Calculated properties

orthorhombic Ba4O10Ru3 (space group No. 64), neutral vacant O site, 8f site at (0, 0.23, 0.35), O-rich conditions; r2SCAN; formation energy without structural relaxation 3.99 eV; net magnetic moment change Δμ 0.0 Bohr magnetons
infinite-layer CaCuO2, neutral vacant Cu site, μ_Cu at the Cu-rich limit; r2SCAN; formation energy without structural relaxation 2.67 eV
wurtzite-derived BeN2Si, neutral vacant Be site, μ_Be at the Be-rich limit; r2SCAN; formation energy without structural relaxation 8.01 eV; net magnetic moment change Δμ 2 Bohr magnetons
3R-WSe2 (space group R3m), neutral Se vacancy, site 3a at 0 0 0.25, Se-rich; r2SCAN+rVV10; formation energy without structural relaxation 3.42 eV; net magnetic moment change Δμ 0.0 Bohr magnetons
hexagonal B3Ru2 (space group No. 194), neutral vacant B site, Wyckoff position 2c at (1/3, 2/3, 0.25), B-rich limit; r2SCAN; formation energy without structural relaxation 0.83 eV; net magnetic moment change Δμ 0.0 Bohr magnetons
2H-MoSe2 (space group No. 194), neutral vacant Mo site, μ_Mo at the Mo-rich limit; r2SCAN+rVV10; formation energy without structural relaxation 6.21 eV; net magnetic moment change Δμ 4 Bohr magnetons
orthorhombic CuSi4Zr2 (space group No. 63), neutral vacant Zr site, Zr-rich growth conditions, 4c site at fractional coordinates (0, 0.05, 0.25); r2SCAN; formation energy without structural relaxation 4.86 eV; net magnetic moment change Δμ 0.0 Bohr magnetons
Ca3Sc2Si3O12 (space group Ia-3d), neutral O vacancy, O-rich; r2SCAN; formation energy without structural relaxation 6.71 eV; net magnetic moment change Δμ 0.0 Bohr magnetons
tetragonal Al2O6W (space group No. 136), neutral vacant Al site, μ_Al at the Al-rich limit; r2SCAN; formation energy without structural relaxation 14.45 eV
orthorhombic Pd2Sn (space group No. 62), neutral vacant Sn site, μ_Sn at the Sn-rich limit; r2SCAN; formation energy without structural relaxation 2.22 eV; net magnetic moment change Δμ 0.0 Bohr magnetons
CaIrO4 (space group P21), neutral Ca vacancy, Ca-rich; r2SCAN; formation energy without structural relaxation 9.18 eV; net magnetic moment change Δμ 0.1 Bohr magnetons
double perovskite DyNbO6Sr2, neutral vacant O site, 4e (0.18, 0.02, 0.27), O-rich environment; r2SCAN; formation energy without structural relaxation 6.99 eV; net magnetic moment change without the 4f contribution 0.0 Bohr magnetons
orthorhombic Na2S2Zn (space group No. 72), neutral vacant Na site, μ_Na at the Na-rich limit; r2SCAN; formation energy without structural relaxation 3.54 eV
CrB-type BNb, neutral vacant B site, μ_B at the B-rich limit; r2SCAN; formation energy without structural relaxation 3.22 eV; net magnetic moment change Δμ 0.0 Bohr magnetons
LaMgGa (space group P-62m), neutral La vacancy, La-rich; r2SCAN; formation energy without structural relaxation 3.33 eV
hcp Ru, neutral vacancy, μ_Ru at the Ru-rich limit; r2SCAN; formation energy without structural relaxation 2.89 eV; net magnetic moment change Δμ 0.0 Bohr magnetons
tetragonal ErFS (space group No. 129), neutral vacant S site, μ_S at the S-rich limit; r2SCAN; formation energy without structural relaxation 4.46 eV; net magnetic moment change without the 4f contribution 0.1 Bohr magnetons
orthorhombic NiSiV (space group No. 62), neutral vacant Si site, μ_Si at the Si-rich limit; r2SCAN; formation energy without structural relaxation 3.86 eV; net magnetic moment change Δμ 1.1 Bohr magnetons
tetragonal Ni2ScSi2 (space group No. 139), neutral vacant Si site, μ_Si at the Si-rich limit; r2SCAN; formation energy without structural relaxation 2.99 eV; net magnetic moment change Δμ 0.0 Bohr magnetons
orthorhombic CoCrP (space group No. 62), neutral vacant Co site, μ_Co at the Co-rich limit; r2SCAN; formation energy without structural relaxation 1.10 eV; net magnetic moment change Δμ -0.4 Bohr magnetons
MnH2CPO6 (space group C2/m), neutral P vacancy, P-rich; r2SCAN+U; formation energy without structural relaxation 15.98 eV; net magnetic moment change Δμ 1 Bohr magnetons
monoclinic CrO7P2 (space group No. 4), neutral vacant P site, Wyckoff position 2a at (0.39, 0.32, 0.0), P-rich limit; r2SCAN+U; formation energy without structural relaxation 14.37 eV; net magnetic moment change Δμ -1 Bohr magnetons
Y2CdGe2 (space group P4/mbm), neutral Cd vacancy, Cd-rich; r2SCAN; formation energy without structural relaxation 1.27 eV
triclinic ordered Sb2Se2.625S0.375 (space group No. 2), neutral vacant Sb site, 2i site at (0.21, 0.88, 0.97), Sb-rich conditions; r2SCAN+rVV10; formation energy without structural relaxation 3.37 eV
antiperovskite AsCr3N, neutral vacant As site, μ_As at the As-rich limit; r2SCAN (remark: ends as Cr on As's site beside a vacancy of Cr); formation energy without structural relaxation 3.28 eV; net magnetic moment change Δμ 3.4 Bohr magnetons
MgAgAs-type AuHoSn, neutral vacant Au site, μ_Au at the Au-rich limit; r2SCAN; formation energy without structural relaxation 2.35 eV
triclinic As2Cu3O8 (space group No. 2), neutral vacant O site, 2i site at (0.14, 0.66, 0.64), O-rich conditions; r2SCAN; formation energy without structural relaxation 2.64 eV; net magnetic moment change Δμ 0.0 Bohr magnetons
In2S3 (space group R-3c), neutral In vacancy, In-rich; r2SCAN; formation energy without structural relaxation 6.37 eV
Heusler Co2MnGa (space group Fm-3m), neutral Co vacancy, Co-rich; r2SCAN; formation energy without structural relaxation 1.10 eV; net magnetic moment change Δμ 1.8 Bohr magnetons
AlB2-type B2Zr, neutral vacant B site, μ_B at the B-rich limit; r2SCAN; formation energy without structural relaxation 3.66 eV; net magnetic moment change Δμ 0.0 Bohr magnetons
monoclinic FeZn13 (space group No. 12), neutral vacant Fe site, μ_Fe at the Fe-rich limit; r2SCAN; formation energy without structural relaxation 1.02 eV; net magnetic moment change Δμ -1.9 Bohr magnetons
cubic In3S4 (space group No. 227), neutral vacant S site, μ_S at the S-rich limit; r2SCAN (remark: Another defect let the crystal relax to a form that is 10 meV per atom lower, so the crystal may be unstable, though in a metal so small a gain may come from the sampling of k-points); formation energy without structural relaxation 2.58 eV